Simulation summary

K$_2$Fe$_2$AlGaH$_{12}$ (C2), (001) in-plane biaxial strain of +3%, no out-of-plane cell relaxation by r2SCAN meta-GGA => electron band mass 1.35 m_e